DFT results

Within r²SCAN, an O atom (bonded to 1 Ga and 2 Zn; 2.72 Å from the defect) at an O vacancy (charge +2; the missing O was bonded to 2 Ga and 1 Zn; nearest metals Ga at 1.9 Å, Ga at 2.0 Å, Zn at 2.7 Å, Zn at 2.8 Å and Zn at 3.2 Å) in a-InGaZnO4 model prepared by cooling at 3 K/ps (remark: not checked against measurements; a learned potential made the glass; without the cell's charged background, about 0.2 eV higher per unit of positive charge; with the core hole its sign may differ) is found to have an initial-state O 1s binding-energy shift (relative to its element's mean in the defect-free film) of -0.03 eV and an initial-state O 1s binding-energy shift (relative to the same atom without the defect) of 0.24 eV. An O atom (bonded to 1 In and 2 Ga; to 1 In, 2 Ga and 1 Zn without the defect; 3.78 Å from the defect) at an O vacancy holding one H (charge -1; as H on metal; the missing O was bonded to 2 Ga and 1 Zn; nearest metals Zn at 1.2 Å, Ga at 1.8 Å, Ga at 2.2 Å, Zn at 3.1 Å and Zn at 3.6 Å) in In-Ga-Zn oxide (amorphous, 1:3:2 metal atomic ratio) was studied in r²SCAN (remark: not checked against measurements; a learned potential made the glass; metals trap two of the electrons, and in HSE06 such forms are almost never as stable as charge +1; includes a lasting rearrangement of the glass; without the cell's charged background, about 0.2 eV higher per unit of positive charge; with the core hole its sign may differ), where its initial-state O 1s binding-energy shift (relative to its element's mean in the defect-free film) equals -0.59 eV and its initial-state O 1s binding-energy shift (relative to the same atom without the defect) equals -0.32 eV.